According to DFT-PBEsol, vanadium (V, which isn't a vacancy) on Rh's site in Rh (space group Fm-3m) (remark: this method missed its lab check) has a relaxation volume of -0.9 Å^3, a strain derivative of the formation energy under tensile biaxial strain in the (111) plane of 25 meV/% and a strain derivative of the defect formation energy under uniaxial tension along [100] of 6 meV/%. At the DFT (r2SCAN) level, an O self-interstitial paired with the H interstitial in quartz (silica) (space group P3221, trigonal) (most stable geometry for each charge state) (remark: not checked against measurements) shows a V_rel (q = 0) of 19.1 Å^3. At the DD-r2SCAN level, a Zr vacancy paired with an O vacancy in HZO (HfZrO4) (space group Pc, monoclinic) (ordered phase of the alloy, minimum-energy defect configuration at each q) (remark: not checked against measurements) shows a ΔV_rel (q = -3, E_F = E_V) of 6.5 Å^3 and a relaxation volume (charge state -3, electron reservoir at the CBM) of 0.0 Å^3. According to hybrid DFT (HSE06), In-site Tc in bixbyite indium oxide (most stable geometry for each charge state) (remark: not checked against measurements) has a ΔV_rel (q = +1, E_F = E_V) of -5.0 Å^3 and a relaxation volume (charge state +1, electron reservoir at the CBM) of 0.9 Å^3. At the DFT (r2SCAN) level, interstitial F in Ti2N (space group P42/mnm) (most stable site, F next to 6 Ti and 2 N) (remark: rough, from a coarse k-mesh) shows a relaxation volume of 3.5 Å^3. At the DFT (r2SCAN) level, a W vacancy in pentatungsten trisilicide (W5Si3) (space group I4/mcm, tetragonal) (16-fold site with m.. symmetry) shows a defect relaxation volume (128-site supercell) of -3.6 Å^3. At the hybrid DFT (HSE06) level, Ge on Ga's site next to O on N's site in wurtzite GaN (space group P63mc) (in its lowest form at each charge) (remark: the pair may not be bound; not checked against measurements) shows a ΔV_rel (q = +2, E_F = E_V) of 1.3 Å^3, a relaxation volume (charge state +2, electron reservoir at the CBM) of 13.5 Å^3, a dE_f/dε_∥ ((001) biaxial strain, tension positive, charge state +2, E_F = E_VBM) of -79 meV/% and a formation energy strain slope, uniaxial tension ∥ [100], q = +2, E_F − E_VBM = 0 of -27 meV/%. According to DFT (r2SCAN), Zr-site Ti in monoclinic zirconia (space group P21/c, monoclinic) (most stable geometry for each charge state) (remark: not checked against measurements) has a ΔV_rel (q = -2, E_F = E_V) of 3.0 Å^3 and a relaxation volume (charge state -2, electron reservoir at the CBM) of 2.7 Å^3.